Calculated properties

Task: estimate the BLYP result for Ca2 O5 W1 (C2).
Answer: m_e* 3.34 mₑ

Task: estimate the DFT (PBEsol) result for a 2D form of Ge2 H3 Si10 (fluorine replacing the outermost hydrogen).
Answer: nearest-neighbor distance averaged over all atoms 2.071 Å, out-of-plane distance between the outermost atoms 13.70 Å and minimum distance d_min from a substitution site to any atom in the rest of the slab 1.605 Å

Q: What does DFT (r2SCAN) give for the (11-20) face of F6 In1 V1 Zn1 (P312) (slab thickness = 8.0 Å)?
A: The valence band maximum below the vacuum level is 5.5 eV.

Q: What does DFT (PBEsol) give for an I_S center (4-fold site) in Chevrel-phase Mo3S4 (1 in every 16 substituted) (remark: doubtful: the cell isn't fully relaxed)?
A: The substitution energy is 0.9 eV.

Task: estimate the hybrid DFT (HSE06) result for the (010) face of ordered Cs0.2Rb0.8Br (Immm) (slab thickness = 10.4 Å).
Answer: theoretical direct band gap 5.315 eV

Task: estimate the optB88-vdW result for a neutral Au-on-Bi antisite in Pd3AuBi2Sb6 (R-3) (48-atom cell).
Answer: density of states N(E) averaged over approximately E_F ± 0.4 eV 0.412 states/eV per atom

Q: What does r2SCAN+SOC give for In substituting for Mg in MgYAu2 (Fm-3m) (1 in 8)?
A: The density of states N(E) averaged over approximately E_F ± 0.4 eV is 0.454 states/eV per atom.

Task: estimate the DFT (PBEsol) result for In6GaSn2 (C2/m).
Answer: average volume per atom 25 Å³/atom

Q: What does r2SCAN+SOC give for the (100) face of Ca1 Ir1 Ru1 Si2 (I-4m2) (slab thickness = 6.2 Å)?
A: The surface energy γ is 2.1 J m-2.

Q: What does DFT (PBEsol) give for the (10-10) surface of Sc2Fe3Si (P63/mmc) (8.5 Å film)?
A: The density of states N(E) averaged over approximately E_F ± 0.2 eV is 0.972 states/eV per atom, the spin polarization near E_F is -16.50 % and the maximum local spin moment is 2.196 μB.

Q: What does DFT (PBEsol) give for a Ga_Ge center in ordered Mn2FeGe0.5Si0.5 (P-4m2) (1 in every 4 substituted) (remark: doubtful)?
A: The density of states N(E) averaged over approximately E_F ± 0.4 eV is 0.763 states/eV per atom, the spin polarization near E_F is 57.28 %, the total spin magnetic moment of the cell is 15.5 μB and the maximum local spin moment is 2.359 μB.

Task: estimate the DFT (PBEsol) result for ordered Cd0.5Zn0.5O (Cmc2_1).
Answer: average volume per atom 13 Å³/atom

Q: What does DFT (PBEsol) give for the (010) face of C1 Hf2 N2 Nb2 (Imm2) (slab thickness = 11.1 Å)?
A: The electron work function is 3.3 eV.

Q: What does r2SCAN+D3(BJ) give for a 2D form of S1 Ta2 (P4/nmm) (1 ML)?
A: The nearest-neighbor distance averaged over all atoms is 2.599 Å, the out-of-plane distance between the outermost atoms is 6.939 Å and the a is 3.303 Å.

Q: What does N12 give for a N_O center (site 1 of 4) in Mg1 O6 W2 (Pmn2_1) (1 in every 24 substituted)?
A: The density of states N(E) averaged over approximately E_F ± 0.4 eV is 0.331 states/eV per atom.

Task: estimate the hybrid DFT (HSE06) result for a neutral In_Ca center in Ca3 Ge1 In3 Pd2 (P31m) (27-atom cell, μ_i = μ_i(pure element)) (remark: doubtful: it includes the strain energy of another functional's geometry).
Answer: formation energy E_f 1.0 eV